Calculated properties

formula, symmetry, functional, calculated smallest direct gap [eV]
SrCaPI, Pmm2, HSE06+D3(BJ)+SOC, 1.869